[HSE06@PBE] zinc-blende cadmium selenide, (110) surface, 4.4 Å thin film: ionization potential (IP) = 6.3 eV; vs experimental value: CdSe (phase not stated): ionisation energy = 6.62 eV (single crystal, (110) face, 1x1 surface)
[PBEsol] CuNi (space group P4/mmm), (110) surface, 3.5 Å thin film: net magnetization = 0.3 μ_B/atom
[PBE] gamma-magnesium orthosilicate, Cu(Mg) defect, 1 of 16 replaced: net μ_spin per cell = 1 μB, maximum atom-resolved spin moment = 0.604 μB
[PBE+D3(BJ)] Bi4Sb4Se3S3Te6 (space group Pm): hole effective mass mh* harmonically averaged over directions = 0.195 m_e, mixing enthalpy with respect to R3m Bi2Sb2S3Te3 and R3m Bi2Sb2Se3Te3 = 3.996 meV atom⁻¹